Computed values

Calculations on In4C (space group Pm-3m, #221) with r2SCAN yield a calculated band-gap energy of 0.00 eV.